Compound & System & Theory & Remark & Result \\
\hline
elementary step RuO(OH)* → RuO₂* + H* on the Ru/Si-terminated (110) surface of RuSi in the CsCl structure type & - & harmonic transition-state theory on RPBE//rev-vdW-DF2 & - & log10 of the forward rate constant in s⁻¹ (200 °C) 2.5; log10 of the forward rate constant in s⁻¹ (300 °C) 4.4; log10 of the forward rate constant in s⁻¹ (400 °C) 5.6 \\
NiAl(110) (clean surface) & surface Al atom (bonded to 6 Ni and 2 Al, and to N of the adsorbate; 0.3 Å above the adsorbate-free surface's top heavy atom; one of 2 alike) beside intact adsorbed Al(NMe2)3, surface coverage 1.08 nm⁻² & PBEsol ΔSCF on r2SCAN+rVV10 geometries & its lab check passed, but had no case like this & core-level Al 2p3/2 binding-energy shift (relative to the substrate's own line) 0.27 eV \\